Computed values

Formula	Space group	System	Method	Remark	Result
C3 Cr2 Hf2	P-1	Cr-site Mo, 1/10 substitution	PBEsol	-	DOS within ~0.4 eV of E_F 0.554 states/eV per atom
B1 Cu1 Ti1	Cmcm	(001) face, 7.5 Å thick layer	PBEsol	-	surface energy σ 3.1 J/m2
MgCd3Zn2Te3Se3	Cm	-	HSE06	-	energy of mixing ΔE_mix (reference states: MgCd3Zn2Se6 and MgCd3Zn2Te6, both in space group Cm) 14.74 meV atom⁻¹
Ag1 Cu4	C2/m	(001) face, 12.4 Å thick layer	r2SCAN	doubtful	DOS within ~0.2 eV of E_F 0.326 states/eV per atom
Bi2 Ge2 O7	C2/m	(110) face, 17.0 Å thick layer	PBEsol	-	electron affinity χ 4.0 eV
As1 Ni2	Fm-3m	(111) face, 12.5 Å thick layer	r2SCAN	-	DOS within ~0.2 eV of E_F 0.880 states/eV per atom
Ba1 Dy2 Ni1 O5	Immm	(100) face, 5.6 Å thick layer	MACE-MPA-0 (machine-learned potential)	-	surface energy σ 1.4 J/m2
Br2 Cl6 Cs1 Ge2 Rb3	Amm2	-	r2SCAN	-	energy of mixing ΔE_mix (reference states: Cs2GeCl3Br and Rb2GeCl3Br, both in space group I4mm) -0.490 meV atom⁻¹
B4 C2 S1 Se1	I-4	-	DD-r2SCANH	-	median optical transition energy 8.086 eV
Rh3Ge2	P-3m1	neutral Ge vacancy, 30-atom cell	r2SCAN	-	mean outward relaxation of the nearest neighbours around the defect -0.026 Å; maximum displacement of a host atom from its unrelaxed position 0.110 Å
In3Ga3Al2N8	C222	-	HSE06	-	calculated maximum gap around the Fermi energy 2.214 eV; calculated E_LUMO − E_HOMO 2.214 eV
C2 Si1 Ti2 W1	P6_3/mmc	Si-site Ga, 1/8 substitution	r2SCAN	-	ΔE_sub -0.2 eV
Ba4 Ga1 O1	Pmn2_1	-	r2SCAN+D3(BJ)	-	DOS within ~0.4 eV of E_F 0.868 states/eV per atom
TiMoS3Se	R3m	neutral Mo vacancy, 24-atom cell	r2SCAN+D3(BJ)	-	DOS within ~0.4 eV of E_F 0.463 states/eV per atom
As1 Au1 C2 Ti4	P-6m2	(11-20) face, 7.7 Å thick layer	rMS-RPBEl	doubtful: it includes the strain energy of another functional's geometry	surface energy σ 2.0 J/m2
Ge2 Hg1 Se2 Te1	Cm	-	PBEsol	-	a 7.074 Å; lattice constant b 4.027 Å; unit-cell edge length c 10.05 Å; crystal density 7.364 g/cm3; average nearest-neighbor distance ⟨d_NN⟩ 2.740 Å; average nearest-neighbor distance around Hg (CN = 6) 3.039 Å
Pt3 Se8 Ti1	P-3m1	neutral missing Pt atom (site 2 of 2), 36-atom supercell, referenced to the pure elements	HSE06+D3(BJ)	doubtful: it includes the strain energy of another functional's geometry	formation enthalpy 3.9 eV
Mg1 Ru2 Sc3	P4/mmm	Mg-site Ag, x_Ag = 25%	PBEsol	-	DOS within ~0.4 eV of E_F 0.550 states/eV per atom
C1 S3 Sc4	I4/mmm	S-site Se (site 2 of 2), 1/12 substitution	vdW-DF2	doubtful: it includes the strain energy of another functional's geometry	ΔE_sub 1.2 eV
Mg1 Ti1 Zr2	P4/mmm	(110) face, 4.3 Å thick layer	SOGGA	-	vacuum work function 3.5 eV
zinc metagermanate (ZnGeO3)	Pnma	Ge-site Ga, 1/8 substitution	PBEsol	-	ΔE_sub 1.3 eV
Ca1 Mn1 O1 S1	Cmc2_1	(100) face, 5.6 Å thick layer	PET-OMat-S (machine-learned potential)	not the ground state	surface energy σ 0.8 J/m2
Al4 As4 Ga3 In1 Sb4	P1	-	r2SCAN	-	heat of formation -0.3 eV per atom
Ta2Ru5Rh	Amm2	-	r2SCAN	-	average nearest-neighbor distance around Ru (CN = 12) 2.738 Å